Within HSE06, NaSc7C6 (sodium scandium carbide) (P1) (middle impurity pair) (remark: doubtful: it includes the strain energy of another functional's geometry) is found to have a pair interaction energy (negative = attractive) of -0.204 eV.